r2SCAN+rVV10 gives CsAgPuCl5 (C2/c) a theoretical Eg of 1.02 eV.
r²SCAN predicts that MgCo3Al2 (P4/mmm) has a theoretical Eg of 0.00 eV.
r²SCAN gives LaTcO4Br (C2/m) a theoretical Eg of 0.50 eV.
HSE06 predicts that Pd5Sb2Te2 (C2/m) has a theoretical Eg of 0.00 eV.